Formula, Space group, System, lab value, Theory, Result
ordered K2.5Rb0.5AuBr2, C2, -, -, HSE06, bulk modulus B_0 12 GPa
Mn2Bi3, R-3c, -, -, PBEsol, density of states N(E) averaged over approximately E_F ± 0.2 eV 0.809 states/eV per atom; spin polarisation in the vicinity of the Fermi level -28.11 %; Hill-averaged shear modulus G_H 24.21 GPa; polycrystalline Young's modulus (Hill) 61.90 GPa; stiffness matrix element C11 68.23 GPa; stiffness matrix element C12 32.63 GPa
Ti3Cu4Si2, P-62m, "point defect Ti_Cu (q = 0) (12-fold site), 27-site supercell, all Δμ = 0 relative to the elemental phases", -, SevenNet-0 (machine-learned potential), E_form 0.1 eV
Sn4S5, I4/m, "(001) face, slab thickness = 5.5 Å", -, HSE06, computed energy band gap 0.0 eV
PrRu2Ge2, I4/mmm, -, "a = 4.263, c = 10.022 Å (CeAl2Ga2 type)", PBEsol, a 4.228 angstrom; cell length c 9.895 angstrom
Sr2Sc2Bi2S, I4/mmm, "(100) face, slab thickness = 7.3 Å", -, HISS, density of states N(E) averaged over approximately E_F ± 0.2 eV 0.440 states/eV per atom
MgIrP, P2_1/c, "(010) face, slab thickness = 7.7 Å", -, v2-sregTM, density of states N(E) averaged over approximately E_F ± 0.2 eV 0.400 states/eV per atom
MgNi, P6_3/mmc, -, -, PBEsol, ΔH_f -0.1 eV per atom
TaVO5, Pnma, -, -, LC-ωPBE, computed maximum gap around the Fermi energy 9.082 eV; computed occupied-unoccupied gap 9.082 eV
NbMoCu2Al8, P312, "point defect Mo_Cu (q = 0) (next to 9 Al and 3 Mo), 36-atom supercell", -, v2-sregTM, density of states N(E) averaged over approximately E_F ± 0.4 eV 0.532 states/eV per atom
Ti2Cr, I4/mmm, -, -, r²SCAN+rVV10, density of states N(E) averaged over approximately E_F ± 0.2 eV 1.576 states/eV per atom; mean carrier speed at the Fermi energy 2.574 10⁵ m/s
Cd2Zn3HgS3Se3, Cm, -, -, SOGGA11-X, computed energy band gap 3.5 eV
TiWCr2N2, P4mm, "point defect C_N (next to 1 Cr, 1 Ti and 4 W), 1 out of 8", -, r²SCAN+rVV10, density of states N(E) averaged over approximately E_F ± 0.4 eV 0.398 states/eV per atom
TlCdCrCl6, P312, "(11-20) face, slab thickness = 13.0 Å", -, HSE06, average nearest-neighbor distance ⟨d_NN⟩ 2.436 angstrom; slab thickness d between the centres of the outermost atoms 12.90 angstrom; minimum atomic pair distance r_min 2.242 angstrom
Rb2CdZn2O4, C2/m, "neutral O interstitial, 36-atom cell", -, PBEsol0, computed maximum gap around the Fermi energy 3.348 eV; computed occupied-unoccupied gap 3.348 eV
1T-platinum(IV) selenide, P-3m1, -, -, optB88-vdW, density of states N(E) averaged over approximately E_F ± 0.4 eV 0.251 states/eV per atom